Simulation summary

1. CdZnIn4Se4S4 [F-43m], (210) surface: r2SCAN+rVV10 γ_surf 0.65 J m⁻²
2. triclinic BaLaMgWO5N(010) slab [#1]: r2SCAN γ_surf 1.31 J m⁻²
3. Zr4Mn3Fe3Si2 [P-6m2], (11-23) surface: r2SCAN γ_surf 2.19 J m⁻²
4. monoclinic Ba4Mn3Th(PO4)8(11-1) slab [#12]: r2SCAN+U γ_surf 0.64 J m⁻²
5. orthorhombic Ba2AlSbTe2(102) slab [#62]: r2SCAN+rVV10 (remark: may be polar) γ_surf 0.62 J m⁻²
6. tetragonal Ti2Fe4GeSi(111) slab [#123], without spin polarization: PBEsol γ_surf 3.14 J m⁻²
7. orthorhombic Sr3Al2N4(100) slab [#52]: r2SCAN γ_surf 1.19 J m⁻²
8. orthorhombic Mg3ZnS4(110) slab [#31]: r2SCAN γ_surf 0.59 J m⁻²
9. tetragonal W2CoGa(001) slab [#129]: r2SCAN γ_surf 1.29 J m⁻²
10. CaZrO3 [R-3], (0001) surface: r2SCAN γ_surf 0.99 J m⁻²
11. Pt2CuAg [R-3m], (10-14) surface: r2SCAN+rVV10 γ_surf 1.83 J m⁻²
12. rhombohedral SrCu6HgIn6O14(12-32) slab [#148]: r2SCAN γ_surf 0.70 J m⁻²